DFT results

Formula  Symmetry  Case  Functional  Remark  ¹⁷⁷Hf principal hyperfine coupling constant (smallest in magnitude) [MHz]  ¹⁷⁷Hf A-tensor eigenvalue of intermediate magnitude [MHz]  ¹⁷⁷Hf principal hyperfine coupling constant (largest in magnitude) [MHz]
monoclinic HfO2  P2_1/c, no. 14  lanthanum-lithium pair (La_Hf–Li_i), charge +1, spin 1/2, about C1 symmetry, nucleus: Hf with 7 O at 1.99 to 2.26 Å, 2.23 Å from the atom with the most spin  HSE06 hybrid DFT  the isotropic part lacks core polarization  -18.8  -19.7  -21.7
HfZrO4  Pc  F on O's site next to F on O's site, polar orthorhombic phase, Hf and Zr in alternate (001) planes, charge -1, spin 1/2, on the O site with 1 Hf and 2 Zr at a mean 2.11 Å and the O site with 1 Hf and 2 Zr at a mean 2.11 Å, about C1 symmetry, nucleus: Hf with 7 O at 2.04 to 2.26 Å, 5.79 Å from the atom with the most spin  HSE06 hybrid DFT  hardly checked against measurements for such a metal; this charge is never the stable one; the isotropic part lacks core polarization  17.2  17.6  18.9